Simulation summary

WIrCo2 (010) (Cmcm, No. 63) (8.9-Å-thick slab) was studied in hybrid DFT (HSE06), where its net moment equals 0.78 μB/atom.